First-principles data

With HSE06 hybrid DFT, we obtain for a Si dangling bond (backed by two Si and one Ge, a centre of the Pb family) near the interface of SiO₂ on Si₀.₅Ge₀.₅(001) coherently strained to Si (0.9 Å into the Si0.5Ge0.5 from interface 1, total charge 0, reaction: Si• + H2 → Si-H + H) (remark: one path at one site in one model; this method missed its lab check) a reaction energy from separated reactants to separated products of 1.11 eV.
With r2SCAN+rVV10, we obtain for atomic N adsorbed on bare GaSb(110) (coverage 0.63 per nm²) (remark: a bond of the surface opens) a deformation energy of the surface of 1.61 eV, an interaction energy of the deformed adsorbate and surface of -5.00 eV, a nonlocal dispersion term of the adsorption energy of -0.07 eV, a zero-point energy change on adsorption of 0.09 eV and a highest harmonic wavenumber of the adsorbate of 731 cm-1.
With r2SCAN ΔSCF on r2SCAN+rVV10 geometries, we obtain for a surface Ta atom (bonded to H and 3 N, and to C of the adsorbate; level with the adsorbate-free surface's top heavy atom; one of 2 alike) beside reacted EtSH (split into C2H5 (on Ta), S (on Ta) and H (on Ta)) on bare θ-TaN(0001), ending in Ta (adsorption density 1.12 nm⁻²) (remark: its lab check passed, but had no case like this; the surface is metastable, as it has a lower form; its calibration, in a metal, may not carry over; other products may be lower) a core-level Ta 4f7/2 binding energy (from the Fermi level, calibrated to one measured line) of 22.60 eV.
Calculations on bulk diffusion of Re in Rh with r2SCAN meta-GGA (remark: this method missed its lab check; not relaxed in its magnetic state) yield a migration barrier of the pair of substitutional Re and a vacancy on Rh sites of 2.68 eV.
Calculations on a Zn atom (bonded to 4 O at 1.92 to 2.00 Å) in In-Ga-Zn oxide (amorphous, 1:4:1 metal atomic ratio) (pristine, quenched model 5) with HSE06 on r2SCAN geometries (remark: such values missed their lab check; a learned potential made the glass) yield a quadrupole coupling C_Q of ⁶⁷Zn of 12.9 MHz.
Calculations on a surface Hf atom (bonded to 6 O, and to N of the adsorbate; 0.8 Å below the adsorbate-free surface's top heavy atom; one of 2 alike) beside intact adsorbed ZrCp(NMe2)3 on bare monoclinic HfO2(-111) (coverage 0.76 per nm²) with r2SCAN on r2SCAN+rVV10 geometries yield a Bader charge of Hf (ground state) of 2.63 e, a Bader charge of Hf (with the core hole, counting its charge) of 2.75 e and a range of the initial-state Hf 4f7/2 shifts over the like atoms (highest less lowest) of 0.22 eV.
With rev-vdW-DF2//r2SCAN+rVV10, we obtain for the etch step (*O)2SiF2 + HF(g) + NH3(g) → (*O)SiF3 + *OH + NH3(g) (HF breaking the Si-O back bond, with NH3 as the proton's relay; once the site has reacted with 2 HF) on dehydroxylated α-quartz SiO₂(0001) with siloxane bridges (simulation cell of 1.44 nm²) (remark: r2SCAN+rVV10 missed its lab check on barriers; a barrierless path may exist; a higher saddle may lie on the way; the saddle covers only a later part of the step) an activation barrier (from the start of the path) of 0.32 eV and a transition-state energy (relative to the separated reactants) of -1.03 eV.
Calculations on an added Y atom in a-SiOCN (11% H) (q = +2 e, Fermi level in mid-gap, arithmetic mean over the global-minimum sites of the cells) with HSE06 on r2SCAN geometries (remark: not checked against measurements; the glass is a bond-switching model) yield a solution energy (against a free Y atom) of -3.96 eV.